First-principles data

4H-SiC [P63mc], Ru on Si's site, 4H polytype, charge -1, spin 1/2, on the hexagonal site of Si, about Cs symmetry, nucleus: C with 3 Si at 1.83 Å and 1 Ru at 2.07 Å, 2.07 Å from the atom with the most spin / r²SCAN on HSE06 geometries / net spin on the atom (in its Voronoi cell) 0.080 electrons
cubic GaP, nearest-neighbor Si_{Ga}–O_{P} pair, charge +1, spin 1/2, about Cs symmetry, nucleus: Ga with 4 P at 2.36 to 2.37 Å, 3.78 Å from the atom with the most spin, mean of 2 alike / r²SCAN on HSE06 geometries (remark: this charge is never the stable one) / net spin on the atom (in its Voronoi cell) 0.015 electrons
diamond-cubic Ge [#227], nearest-neighbor Hᵢ–V_{Ge} pair, at the measured lattice, charge 0, spin 1/2, about Cs symmetry, nucleus: Ge with 4 Ge at 2.45 Å, 4.14 Å from the atom with the most spin / DD-PBE0 on HSE06 geometries (remark: probably depends on the cell's size; sensitive to the k-mesh) / net spin on the atom (in its Voronoi cell) 0.030 electrons
hexagonal La2O3 [P-3m1], vacancy of O next to interstitial H, charge -3, spin 1, on the O site with 4 La at a mean 2.39 Å, about C3v symmetry, nucleus: La with 1 H at 2.29 Å and 6 O at 2.39 to 3.01 Å, with the most spin, mean of 3 alike / DD-PBE0 on HSE06 geometries (remark: not fully relaxed) / net spin on the atom (in its Voronoi cell) 0.215 electrons